compound, symmetry, system, functional, remark, result
AlCl3 on hydroxylated SrO-terminated tetragonal SrTiO3(001) with 3.3 μ2-OH (Sr–OH–Sr) and 3.3 lattice OH per nm², -, "intact molecule, surface coverage 0.83 nm^-2", ωB97M-V//r2SCAN+rVV10, "not checked against measurements; the real surface's reconstruction is left out; counts from the monomer, though the vapour can be largely dimers; the surface is metastable, as it has a lower form", "electronic adsorption energy ΔE_ads, exothermic negative -4.39 eV"
clean Si-Co-Si trilayer-terminated CoSi2(111), -, "Cl atom (in Cl3Mo; bonded to Mo, and to Si of the surface; one of 3 alike) of reacted MoCl5 (split into Cl3Mo (on Co and Si), Cl (on Co and Si) and Cl (on Si)), adsorbed at a surface density of 0.91 × 10¹⁴ per cm²", r2SCAN on r2SCAN+rVV10 geometries, other products may be lower, net Bader charge of the chlorine atom in the ground state -0.68 e; Bader charge of Cl with the core hole (hole charge included) -0.07 e; Bader electrons gained by the adsorbate upon core-hole creation (overestimates the charge transfer) 0.60; range of initial-state Cl 2p3/2 core-level shifts among like atoms (max − min) 0.10 eV
gas-phase reaction SbMe2(NHtBu) → SbMe2 + NHtBu, -, -, ωB97M(2)//PBE0-D3(BJ), not checked against measurements, bond dissociation energy at 298 K (as an enthalpy) 259.4 kJ mol⁻¹
β-Si3N4(0001) with 6.0 NH2/nm² and 6.0 NH/nm², -, "band of the antisymmetric N-H stretch of weakly hydrogen-bonded NH2 bonded to Si (one mode per cell) at the reacting site after the step N-H* + SiMe3Cl → N-SiMe2Cl* + CH4, cell area 1.5 nm²", PBEsol, such values missed their lab check in r2SCAN+rVV10; the product may have lower forms, harmonic vibrational frequency 3457 cm^-1
SiBr3Cl on the Si-terminated (10-12) surface of NbSi2, -, -, RPBE//rev-vdW-DF2, the same calculation in rev-vdW-DF2 missed its lab check, "adsorbate binding energy (negative = attractive) 0.26 eV; formation energy referenced to gas-phase HCl, SiH4, HBr and H2 -2.39 eV"
gas-phase protolysis Ir(C2H4)2Cp + HCl → Ir(C2H4)2Cl + CpH, -, -, ωB97M-V//ωB97X-D3(BJ), this method missed its lab check on transition metals' reaction enthalpies, ΔH_rxn at 298 K 122.5 kJ mol⁻¹; ΔG_r at 1 bar and 100 °C 106.9 kJ mol⁻¹; ΔG_r at 1 bar and 200 °C 102.8 kJ mol⁻¹; ΔG_r at 1 bar and 300 °C 98.8 kJ mol⁻¹; ΔG_r at 1 bar and 400 °C 95.0 kJ mol⁻¹
wurtzite CoO(0001) with 5.7 bridging OH per nm² (a model of cobalt's native oxide), -, "reaction Ru(EtCp)2 → C14H17Ru* + H* (by C-H scission; Ru(EtCp)2 = bis(ethylcyclopentadienyl)ruthenium) at a full inhibitor layer of butanethiol (bound by BuSH + OH* → C4H9S* + H2O; 5.7 per nm²), less one molecule per cell,, 1.40 nm² cell", HSE06-D3(BJ)//r2SCAN+rVV10, "not checked against measurements; from a constrained structure, not a true saddle", "TS energy relative to separated reactants 2.86 eV; activation energy from the adsorbed state 3.44 eV; E_TS(inhibited) − E_TS(uninhibited), each at its best site 2.71 eV"
amorphous gallium zinc oxide (Ga:Zn = 2:1) with self-trapped holes forming a peroxide defect of charge +2, -, "within a few Å of an O atom contributing to the VBM, initially threefold coordinated by Zn (1.81, 1.84, 1.91 Å), electron chemical potential at the CBM, perfect film as reference", HISS, "a learned potential made the glass; not checked against measurements, and a related check on crystals missed; one site in one model", formation energy of the defect in the +2 charge state 5.33 eV
polar orthorhombic HfO2, Pca2_1, "nitrogen dopant on an oxygen site paired with an aluminum dopant on a hafnium site, ground-state configuration in each charge state", HSE06, not checked against measurements, (+1/-1) defect level above the top of the valence band 2.41 eV; pressure coefficient of the (+1/-1) transition level relative to the valence band maximum -7 meV/GPa; rate of change with pressure of E_C − E_T for the (+1/-1) level 16 meV/GPa
wurtzite GaN with Sc on 25% of the cation sites, -, "(0001) film at +3% biaxial strain, one quasi-random Ga36Sc12N48 cell, single domain", PBEsol, not checked against measurements, elastic stiffness constant C11 254 GPa; elastic stiffness constant C12 107 GPa; elastic stiffness constant C13 103 GPa; elastic stiffness constant C33 197 GPa; elastic stiffness constant C44 87 GPa
dissociative electron capture by gaseous CF3Cl to give CF2Cl + F⁻, -, -, ωB97M-V//ωB97X-D3(BJ), not checked against measurements, reaction threshold energy from thermochemistry at 0 K 1.96 eV
gas-phase oxidative addition Ir(EtCp) + SiH2Cl2 → IrH(SiHCl2)(EtCp), -, -, ωB97X-D3(BJ), -, net atomic charge of Ir in the product from Hirshfeld population analysis -0.01 e
rupture of the Si–N linkage of Si(NHSiH3)2F–NHSiH3 (a molecular model of silicon nitride) by HF and H3O⁺ acting together in water, -, "associative mechanism, 3 additional explicit waters, preformed etchant complex at 1 mol/L", r2SCAN-D4/SMD//B3LYP-D4, this method missed its lab check, "free energy of the Si–O bond-forming transition state TS3 relative to the isolated reactants at 25 °C -8.7 kJ mol⁻¹; ΔG(separated reactants → adduct Int4) at 25 °C -48.6 kJ mol⁻¹; free energy of intermediate 5 (adduct) at 25 °C with respect to the separated reactants -36.5 kJ mol⁻¹; ΔG(TS5) vs. separated reactants (2 H transfers, 25 °C) -33.3 kJ mol⁻¹; G(Int6, adduct) − G(separated reactants) at 25 °C -75.3 kJ mol⁻¹; ΔG(isolated reactants → TS6) at 25 °C with the Si-N bond breaking in TS6 -39.7 kJ mol⁻¹"
amorphous InGaZnO4 with a low mass density of 5.24 g cm⁻³, -, "O atom (bonded to 3 In and 1 Zn at 2.04 to 2.16 Å), defect-free quenched configuration #4", LAK on r2SCAN geometries, such values missed their lab check; a learned potential made the glass, ¹⁷O QCC (C_Q) -0.71 MHz
amorphous Ta2O5, -, "reaction Ta-O + NH3 → Ta-NH2 + H-O of one molecule with one Ta-O bond, mean over 3 typical bonds", PBE0-D3(BJ) on r2SCAN+rVV10 geometries, "barely checked against measurements; a learned potential made the glass; probably about 0.2 eV too low, to judge by coupled cluster on molecules; the search is unsure in glasses with a metal; at some sites the attacked bond doesn't fully break; at some sites a higher saddle may lie on the way", E(TS) − E(free molecule) − E(empty glass) 1.64 eV
gas-phase reaction Ru(dmpd)2 → Ru(dmpd) + dmpd, -, "dmpd: 2,4-dimethylpentadienyl", a collision-limit estimate on r2SCAN-D4//PBE0-D3(BJ), not checked against measurements, log₁₀ of the upper-bound high-pressure-limit rate coefficient in s⁻¹ at 200 °C -26.4; log₁₀ of the upper-bound high-pressure-limit rate coefficient in s⁻¹ at 300 °C -17.9; log₁₀ of the upper-bound high-pressure-limit rate coefficient in s⁻¹ at 400 °C -11.9
SiO2/GaN(1-100) interface with a nearby nitrogen vacancy, -, "d_int = 0.6 Å in GaN (interface #2), 1NN shell: 3 Ga, 1 Si", HISS, one site in one model; the defect moves or rebonds away from this site; includes a wider rearrangement of the stack; not converged with the cell's size; the same calculation in HSE06 missed its lab check, defect effective U parameter centered on charge state +2 -0.80 eV; defect effective U parameter centered on charge state +1 2.37 eV
supported Cu5 cluster on low-cristobalite SiO2(101) covered with OSiMe3 at 2.4 groups/nm² and OH at 2.4 groups/nm², -, "best structure from the search, no reaction with the substrate", r2SCAN+rVV10, this method missed its lab check; an atom lies within the surface; may include a change of the surface itself; includes the cost of raising sunken adatoms to the surface, per-atom dissociation energy of the supported cluster into isolated adatoms 1.54 eV; dissociation energy for loss of one atom as an isolated adatom 1.77 eV
the gas-phase dissociative ionization e⁻ + Zn(iPr) → Zn + iPr⁺ + 2 e⁻, -, -, B2GP-PLYP-D3(BJ)//ωB97X-D3(BJ), not checked against measurements, reaction threshold energy from thermochemistry at 0 K 7.64 eV
Mo3Si, Pm-3n, -, RPBE on rescaled r2SCAN geometries, not checked against measurements, area-normalized bulk ballistic conductance G_bal/A along [100] at 300 K 0.804 ×10¹⁵ S/m²
HCHO on an otherwise clean Co(0001) surface, -, "intact molecule, surface coverage 1.19 nm^-2", rev-vdW-DF2, -, shortest C(adsorbate)-Co(surface) bond length 1.97 Å
amorphous In-Ga-Zn oxide (In:Ga:Zn = 2:2:1), -, "Ga atom (bonded to 5 O at 1.87 to 2.09 Å), defect-free, quenched sample 3", r2SCAN with semicore states, such values missed their lab check; a learned potential made the glass, gallium-71 quadrupolar coupling C_Q -21.5 MHz
Ge-Si bond breaking by H2O in the water-solvated Ge(SiH3)2(OH)-SiH3 cluster model of SiGe, -, "in neat water with 3 additional explicit waters, direct route without adduct formation", ωB97M-V/SMD//B3LYP-D4, this method missed its lab check, "ΔG_RC relative to isolated reactants (T = 25 °C) 12.7 kJ mol⁻¹; transition-state free energy relative to infinitely separated reactants at 25 °C (Ge–O bond forms as Ge–Si bond breaks, with H transfer) 164.1 kJ mol⁻¹; G_rel of the product complex (25 °C, reference: infinitely separated reactants) 1.4 kJ mol⁻¹"
amorphous Al2O3 with 7.2 OH/nm², -, "reaction O-H* + AlMe2(OiPr) → O-AlMe(OiPr)* + CH4 (AlMe2(OiPr) = isopropoxodimethylaluminium) at a full inhibitor layer of aniline (bound by aniline + OH* → C6H6N* + H2O; 4.5 per nm²), 1.11 nm² supercell", r2SCAN+rVV10, not checked against measurements; one patch of a glass that a learned potential made; the slab has a lower form, "TS energy relative to separated reactants 0.66 eV; activation energy from the adsorbed state 1.20 eV; E_TS(inhibited) − E_TS(uninhibited), each at its best site 2.56 eV; E(separated products) − E(separated reactants) -1.25 eV"